Compound	Symmetry	System	Theory	Vacuum work function [eV]
In1 Li1 Mg1	P63/mmc, #194	(10-12) facet	DFT-r2SCAN	3.74
Mo1 Nb2 Ti3	C2/m, #12	(31-2) facet	DFT-r2SCAN	4.49
N1 Nb1 Zr1	P4/nmm, #129	(210) facet	DFT-r2SCAN	3.32
N2 Zr5	C2/c, #15	(31-1) facet	DFT-r2SCAN	2.95
Hf5 O2	C2/c, #15	(510) facet	DFT-r2SCAN	3.85
Al1 Ni4 Zr5	P4/m, #83	(100) facet, without spin polarization	DFT-r2SCAN	3.93
Al1 Co3 Fe2	P-3m1, #164	(10-13) facet	DFT-r2SCAN	4.57
Ru1 Si2 Sr1	P21/m, #11	(001) facet	DFT-r2SCAN	3.27